Computed values

## gas-phase ion-pair formation e⁻ + ZnEt(OEt) → ZnEt⁺ + OEt⁻ + e⁻
CCSD(T)//ωB97X-D3(BJ) results
remark: not checked against measurements
thermodynamic energy threshold E_thr at 0 K: 9.18 eV